[HSE06] Y₂AuCu [Pmc2₁]: volume = 23.1 Å³ per atom
[MACE-MPA-0 (machine-learned potential)] AgLiCdSiS₄ [I-4]: energy of formation = -0.72 eV per atom